A Ga atom (bonded to 4 O; 3.78 Å from the defect) at an O vacancy holding two H (charge 0; as two H on metals; the missing O was bonded to 3 Zn; nearest metals Zn at 1.6 Å, Zn at 2.1 Å, Zn at 2.3 Å, Zn at 3.1 Å and In at 3.7 Å) in a-InGaZnO4 model prepared by cooling at 270 K/ps was studied in DFT-r2SCAN (remark: not checked against measurements; a learned potential made the glass; with the core hole its sign may differ), where its initial-state ΔBE(Ga 1s) vs. the Ga mean in the defect-free film equals 0.36 eV and its initial-state Ga 1s core-level shift (CLS) from the same atom's binding energy in the pristine structure equals -0.04 eV.